DFT results

crystal & space group & case & theory & remark & result \\
\hline
Mg2Cd3S3Te2 & Cm, monoclinic & arsenic on the sulfur site (site 2 of 3), site fraction 1/9 & DFT (LDA) & - & theoretical largest energy gap near the Fermi level 0.381 eV; theoretical gap between the highest occupied and lowest unoccupied levels 0.000 eV \\
HfZr3Se8 & R-3m, rhombohedral & - & rVV10 & - & cell volume per atom 26.7 Å³ per atom \\
B4PAsSb2 & R3m, rhombohedral & neutral antimony vacancy (site 2 of 2), 32-atom host supercell & MGGAC & - & net spin magnetic moment per cell 1.002 μB; largest local magnetic moment (spin contribution) 0.335 μB \\
Ti2NbAl3 & P-3m1 & (11-20) surface, 9.0 Å film & DFT-r2SCAN & - & work function φ 4.41 eV \\
Zr2Si & I4/mcm & Co substituting for Si, 1 in 8 & DFT-HSE06 & - & substitutional energy 3.38 eV \\
NiAl & P3m1 & (11-20) surface, 4.1 Å film & MACE-MPA-0 (machine-learned potential) & - & surface formation energy 1.57 J/m^2 \\
U2SbN2 (101) & I4/mmm, tetragonal & film thickness 10.9 Å & PBEsol+SOC & - & net spin moment 0.48 μ_B/atom \\
GaAlAsSb (010) & Pmc21, orthorhombic & film thickness 21.6 Å & WC & - & electron affinity χ 4.38 eV \\
BaPtGa2 & R-3m, rhombohedral & - & DFT-r2SCAN & - & cell volume per atom 24.1 Å³ per atom \\
Mo15Co & Pm-3m, cubic & tantalum on the molybdenum site (site 4 of 4), site fraction 1/30 & DFT-r2SCAN & - & average DOS within approximately ±0.4 eV of the Fermi level 0.641 states/eV per atom; degree of spin polarisation around EF 6.23 %; net spin magnetic moment per cell 4.625 μB; largest local magnetic moment (spin contribution) 1.876 μB \\
CaPdCuGa & R3m & (11-20) surface, 12.8 Å film & DFT-r2SCAN & - & work function φ 3.87 eV \\
YZr2Ga & Cmcm & - & DFT-r2SCAN & - & average DOS within approximately ±0.2 eV of the Fermi level 1.046 states/eV per atom \\
FeCo14Ge & P4/mmm, tetragonal & neutral germanium-on-cobalt antisite defect (site 3 of 5), 32-atom host supercell & DFT-PBEsol & - & average DOS within approximately ±0.4 eV of the Fermi level 1.246 states/eV per atom; degree of spin polarisation around EF -45.60 %; net spin magnetic moment per cell 42.07 μB; largest local magnetic moment (spin contribution) 2.385 μB \\
VTaO4 & I-4m2, tetragonal & neutral vanadium vacancy, 30-atom host supercell & DFT-PBEsol & - & average DOS within approximately ±0.4 eV of the Fermi level 0.263 states/eV per atom; degree of spin polarisation around EF 94.18 %; net spin magnetic moment per cell 5 μB; largest local magnetic moment (spin contribution) 1.000 μB \\
BaCu3S3 & R-3, rhombohedral & neutral barium self-interstitial, 28-atom host supercell & DFT-r2SCAN & - & average DOS within approximately ±0.4 eV of the Fermi level 0.428 states/eV per atom \\
Mg2PdZn5 & I4/mmm & neutral Pd vacancy, 32-atom cell, from the pure elements & MS-PBEl & doubtful: it includes the strain energy of another functional's geometry & formation enthalpy 1.82 eV \\
Sn2Ge6Se3Te5 & Pm, monoclinic & gallium on the germanium site (site 3 of 6), doped with 16.7% gallium & DFT-r2SCAN & - & length of lattice vector a 4.389 Å; unit-cell edge length b 4.136 Å; cell parameter along the c axis 24.52 Å; average nearest-neighbor distance at the 6-coordinate dopant site 3.033 Å; change in cell volume per atom -1.374 % \\
Pb3S2Br2 & C2/m, monoclinic & - & DFT-HSE06 & - & heat of formation -0.77 eV/atom \\
BaInCrF6 & P3m1, trigonal & - & DFT-PBEsol & - & theoretical largest energy gap near the Fermi level 2.147 eV; theoretical gap between the highest occupied and lowest unoccupied levels 2.147 eV \\
Mg2Rh2Al & P4/mbm, tetragonal & neutral magnesium vacancy, 40-atom supercell, elemental reference states & SOGGA & doubtful: it includes the strain energy of another functional's geometry & formation enthalpy 2.79 eV \\
BaZn2AlSn (100) & I4mm, tetragonal & film thickness 4.6 Å & DFT-HSE06 & doubtful: it includes the strain energy of another functional's geometry & surface formation energy 0.75 J/m^2 \\
LaCu2SnSb (110) & P4/nmm, tetragonal & film thickness 6.6 Å & DFT-r2SCAN & - & average nearest-neighbour interatomic distance 2.717 Å; z_max − z_min of the slab's atomic positions 5.047 Å; shortest nearest-neighbor distance 2.548 Å \\
TiRuAl2 & F-43m, cubic & - & DFT-HSE06 & - & theoretical largest energy gap near the Fermi level 0.870 eV; theoretical gap between the highest occupied and lowest unoccupied levels 0.870 eV \\
WTi2VO8 & Cmmm, orthorhombic & - & DFT-HSE06 & not the ground state; doubtful: it includes the strain energy of another functional's geometry & heat of formation -2.74 eV/atom \\
Sc2Mn2CSi2 & I4/mmm, tetragonal & - & PET-OMat-S (machine-learned potential) & - & cell volume per atom 14.0 Å³ per atom \\
ScIrCoSn (110) & F-43m, cubic & film thickness 6.7 Å & DFT-r2SCAN & - & average DOS within approximately ±0.2 eV of the Fermi level 0.483 states/eV per atom; degree of spin polarisation around EF 7.38 %; largest local magnetic moment (spin contribution) 1.540 μB \\
RhIn2 & P-62m, hexagonal & - & PET-OMAD-S (machine-learned potential) & - & lowest optical phonon frequency at Γ (imaginary shown as negative) 77.03 cm^-1 \\
LiTlCl4 & C2/m, monoclinic & neutral chlorine vacancy (next to 2 Li and 1 Tl), 36-atom supercell, elemental reference states & r²SCAN+D3(BJ) & - & formation enthalpy 1.83 eV \\
CaZn7O8 & P3m1, trigonal & - & DFT-HSE06 & - & theoretical largest energy gap near the Fermi level 2.768 eV; theoretical gap between the highest occupied and lowest unoccupied levels 2.768 eV \\
Se & Pm-3m, cubic & iodine substitutional, site fraction 1/32 & DFT-r2SCAN & - & length of lattice vector a 2.835 Å; average nearest-neighbor distance at the 6-coordinate dopant site 3.026 Å; change in cell volume per atom 2.255 % \\
ScHf4Zn5 & P4/mmm & (110) surface, 4.6 Å film & DFT-r2SCAN & - & average DOS within approximately ±0.2 eV of the Fermi level 0.949 states/eV per atom \\
In4BiSb3S8 & R-3m, rhombohedral & - & AM05 & doubtful: it includes the strain energy of another functional's geometry & E_mix (ref. InBiS2 and InSbS2, both R-3m) -0.767 meV atom⁻¹ \\